Computed values

HCl adsorbed on Al/Rh-terminated RhAl(110) precovered with 6.9 Cl per nm², 1.01 nm² cell; rev-vdW-DF2 (remark: an adsorbed state may be short-lived); d(Cl_ads–Al_surf), shortest: 2.49 Å; Cl–H bond distance in the adsorbate: 1.43 Å
AlCl3* on Al/Sc-terminated Al3Sc(111) precovered with 5.2 I*/nm², supercell area of 1.16 nm²; rev-vdW-DF2; d(Cl_ads–Al_surf), shortest: 2.81 Å; longest intra-adsorbate Al-Cl bond length: 2.20 Å
adsorbed AlCl3 on NiAl(110) (mixed Al/Ni termination, CO precoverage 8.5 nm⁻²), supercell area of 0.94 nm²; rev-vdW-DF2; d(Cl_ads–Al_surf), shortest: 2.65 Å; longest intra-adsorbate Al-Cl bond length: 2.19 Å
Cl(ads) on Al3Ta(110) (Al termination, I precoverage 4.3 nm⁻²), supercell area of 1.4 nm²; rev-vdW-DF2; d(Cl_ads–Al_surf), shortest: 2.36 Å